Calculated properties

## AgInS2 (silver indium sulfide) (space group No. 33)
r²SCAN + SOC results
spin splitting of the valence band: 2 meV
spin-splitting parameter α of the valence band: 0.07 eV Å
spin-orbit-induced spin splitting in the conduction band: 0.00 meV

## SrSe3 (space group P21)
r²SCAN + SOC results
spin splitting of the valence band: 23 meV
spin-orbit-induced spin splitting in the conduction band: 76 meV

## Bi3TeCl7 (space group No. 156)
r²SCAN + SOC results
spin splitting of the valence band: 190 meV
spin-orbit-induced spin splitting in the conduction band: 0.00 meV

## La2MgSnO6 (space group No. 148)
r²SCAN + SOC results
spin splitting of the valence band: 0.00 meV
spin-splitting parameter α of the valence band: 0.00 eV Å
spin-orbit-induced spin splitting in the conduction band: 0.00 meV
spin-splitting parameter α of the conduction band: 0.00 eV Å

## ScGeF7 (space group No. 11)
r²SCAN + SOC results
spin splitting of the valence band: 0.00 meV
spin-splitting parameter α of the valence band: 0.00 eV Å
spin-orbit-induced spin splitting in the conduction band: 0.00 meV
spin-splitting parameter α of the conduction band: 0.00 eV Å

## AgScSe2 (space group No. 113)
r²SCAN + SOC results
spin splitting of the valence band: 0.00 meV
spin-splitting parameter α of the valence band: 0.10 eV Å
spin-orbit-induced spin splitting in the conduction band: 0.00 meV

## Ag2ZnSiTe4 (space group No. 121)
r²SCAN + SOC results
spin splitting of the valence band: 0.00 meV
spin-splitting parameter α of the valence band: 0.25 eV Å
spin-orbit-induced spin splitting in the conduction band: 0.00 meV
spin-splitting parameter α of the conduction band: 0.08 eV Å

## SrZr(PO4)2 (space group No. 12)
r²SCAN + SOC results
spin splitting of the valence band: 0.00 meV
spin-splitting parameter α of the valence band: 0.00 eV Å
spin-orbit-induced spin splitting in the conduction band: 0.00 meV
spin-splitting parameter α of the conduction band: 0.00 eV Å

## H4B2O4 (space group P21/c)
r²SCAN + SOC results
spin splitting of the valence band: 0.00 meV
spin-splitting parameter α of the valence band: 0.00 eV Å
spin-orbit-induced spin splitting in the conduction band: 0.00 meV
spin-splitting parameter α of the conduction band: 0.00 eV Å

## RbNi2Se3 (space group No. 166)
r²SCAN + SOC results
spin splitting of the valence band: 0.00 meV
spin-splitting parameter α of the valence band: 0.00 eV Å
spin-orbit-induced spin splitting in the conduction band: 0.00 meV
spin-splitting parameter α of the conduction band: 0.00 eV Å

## LuBiO4 (space group No. 15)
r²SCAN + SOC results
spin splitting of the valence band: 0.00 meV
spin-splitting parameter α of the valence band: 0.00 eV Å
spin-orbit-induced spin splitting in the conduction band: 0.00 meV
spin-splitting parameter α of the conduction band: 0.00 eV Å

## Nb2SiTe4 (space group No. 2)
r²SCAN + SOC results
spin splitting of the valence band: 0.00 meV
spin-splitting parameter α of the valence band: 0.00 eV Å
spin-orbit-induced spin splitting in the conduction band: 0.00 meV
spin-splitting parameter α of the conduction band: 0.00 eV Å

## SrCu2SiSe4 (space group No. 23)
r²SCAN + SOC results
spin splitting of the valence band: 0.00 meV
spin-splitting parameter α of the valence band: 0.08 eV Å
spin-orbit-induced spin splitting in the conduction band: 0.00 meV
spin-splitting parameter α of the conduction band: 0.06 eV Å

## Ba2NiPtO6 (space group No. 164)
r²SCAN + SOC results
spin splitting of the valence band: 0.00 meV
spin-splitting parameter α of the valence band: 0.00 eV Å
spin-orbit-induced spin splitting in the conduction band: 0.00 meV
spin-splitting parameter α of the conduction band: 0.00 eV Å

## Rb3Li2PbCl9 (space group No. 164)
r²SCAN + SOC results
spin splitting of the valence band: 0.00 meV
spin-splitting parameter α of the valence band: 0.00 eV Å
spin-orbit-induced spin splitting in the conduction band: 0.00 meV
spin-splitting parameter α of the conduction band: 0.00 eV Å

## C5H9N5S (space group P21/c)
r²SCAN + SOC results
spin splitting of the valence band: 0.00 meV
spin-splitting parameter α of the valence band: 0.00 eV Å
spin-orbit-induced spin splitting in the conduction band: 0.00 meV
spin-splitting parameter α of the conduction band: 0.00 eV Å

## Sc2Se3 (scandium(III) selenide) (space group No. 164)
r²SCAN + SOC results
spin splitting of the valence band: 0.00 meV
spin-splitting parameter α of the valence band: 0.00 eV Å
spin-orbit-induced spin splitting in the conduction band: 0.00 meV
spin-splitting parameter α of the conduction band: 0.00 eV Å

## C14H18Cl2N2Pd (space group No. 2)
r²SCAN + SOC results
spin splitting of the valence band: 0.00 meV
spin-splitting parameter α of the valence band: 0.00 eV Å
spin-orbit-induced spin splitting in the conduction band: 0.00 meV
spin-splitting parameter α of the conduction band: 0.00 eV Å

## C18H20Cl6N2O2Pt (space group P-1)
r²SCAN + SOC results
spin splitting of the valence band: 0.00 meV
spin-splitting parameter α of the valence band: 0.00 eV Å
spin-orbit-induced spin splitting in the conduction band: 0.00 meV
spin-splitting parameter α of the conduction band: 0.00 eV Å

## RbBeP (space group No. 62)
r²SCAN + SOC results
spin splitting of the valence band: 0.00 meV
spin-splitting parameter α of the valence band: 0.00 eV Å
spin-orbit-induced spin splitting in the conduction band: 0.00 meV
spin-splitting parameter α of the conduction band: 0.00 eV Å

## RbNaGa2Cl8 (space group R-3)
r²SCAN + SOC results
spin splitting of the valence band: 0.00 meV
spin-splitting parameter α of the valence band: 0.00 eV Å
spin-orbit-induced spin splitting in the conduction band: 0.00 meV
spin-splitting parameter α of the conduction band: 0.00 eV Å

## Ge2SeI2 (space group No. 166)
r²SCAN + SOC results
spin splitting of the valence band: 0.00 meV
spin-splitting parameter α of the valence band: 0.00 eV Å
split-off gap in the conduction band: 0.29 eV
spin-orbit-induced spin splitting in the conduction band: 0.00 meV
spin-splitting parameter α of the conduction band: 0.00 eV Å

## Ag2HfTe3 (space group No. 12)
r²SCAN + SOC results
spin splitting of the valence band: 0.00 meV
spin-splitting parameter α of the valence band: 0.00 eV Å
spin-orbit-induced spin splitting in the conduction band: 0.00 meV
spin-splitting parameter α of the conduction band: 0.00 eV Å

## NaIn2AlCl6 (space group No. 164)
r²SCAN + SOC results
spin splitting of the valence band: 0.00 meV
spin-splitting parameter α of the valence band: 0.00 eV Å
spin-orbit-induced spin splitting in the conduction band: 0.00 meV
spin-splitting parameter α of the conduction band: 0.00 eV Å

## Ag2ZnBr4 (space group No. 121)
r²SCAN + SOC results
spin splitting of the valence band: 0.00 meV
spin-splitting parameter α of the valence band: 0.12 eV Å
spin-orbit-induced spin splitting in the conduction band: 0.00 meV

## NaZnPO4 (space group P21/c)
r²SCAN + SOC results
spin splitting of the valence band: 0.00 meV
spin-splitting parameter α of the valence band: 0.00 eV Å
spin-orbit-induced spin splitting in the conduction band: 0.00 meV
spin-splitting parameter α of the conduction band: 0.00 eV Å

## C6H6N6S (space group No. 14)
r²SCAN + SOC results
spin splitting of the valence band: 0.00 meV
spin-splitting parameter α of the valence band: 0.00 eV Å
spin-orbit-induced spin splitting in the conduction band: 0.00 meV
spin-splitting parameter α of the conduction band: 0.00 eV Å

## C2HN3 (space group Cmc21)
r²SCAN + SOC results
spin splitting of the valence band: 0.00 meV
spin-orbit-induced spin splitting in the conduction band: 0.00 meV

## BaAu2As4 (space group No. 70)
r²SCAN + SOC results
spin splitting of the valence band: 0.00 meV
spin-splitting parameter α of the valence band: 0.00 eV Å
spin-orbit-induced spin splitting in the conduction band: 0.00 meV
spin-splitting parameter α of the conduction band: 0.00 eV Å

## GaAl3N4 (space group No. 6)
r²SCAN + SOC results
spin splitting of the valence band: 8 meV
spin-splitting parameter α of the valence band: 0.24 eV Å
spin-orbit-induced spin splitting in the conduction band: 0.00 meV

## Hf2Pd2GaBi (space group No. 122)
r²SCAN + SOC results
spin splitting of the valence band: 12 meV
spin-splitting parameter α of the valence band: 0.27 eV Å
spin-orbit-induced spin splitting in the conduction band: 12 meV
spin-splitting parameter α of the conduction band: 0.29 eV Å

## Li4CuNBr2 (space group No. 71)
r²SCAN + SOC results
spin splitting of the valence band: 0.00 meV
spin-splitting parameter α of the valence band: 0.00 eV Å
spin-orbit-induced spin splitting in the conduction band: 0.00 meV
spin-splitting parameter α of the conduction band: 0.00 eV Å